First-principles data

Formula  Case  Method  Remark  ²⁵Mg principal hyperfine coupling constant of smallest magnitude [MHz]  Intermediate-magnitude principal value of the ²⁵Mg hyperfine tensor [MHz]  Magnesium-25 hyperfine interaction along the principal axis of strongest coupling [MHz]
magnesia  nitrogen–vacancy defect pair (N_{O}–V_{O}), charge +2, spin 1/2, about C2 symmetry, nucleus: Mg with 5 O at 2.08 to 2.13 Å and 1 N at 2.22 Å, 2.22 Å from the atom with the most spin, mean of 2 alike  HSE06  the isotropic part lacks core polarization  2.18  2.73  2.75